{"compound": "cubic cobalt ferrite", "space_group": "Fd3̄m", "system": "-3% biaxial strain parallel to (001)", "method": "PBE+U", "net spin moment [Bohr magnetons per atom]": 1.9, "experimental value": "unstrained CoFe2O4 (inverse spinel, Fd-3m): saturation moment per atom 0.529 μB (extrapolated to 0 K)"}
{"compound": "hexagonal cobalt germanide (Co₇Ge₄)", "space_group": "P6̄m2", "system": "(0001) plane strained biaxially by +1.5%, remaining dimensions unchanged", "method": "LDA", "net spin moment [Bohr magnetons per atom]": 0.2}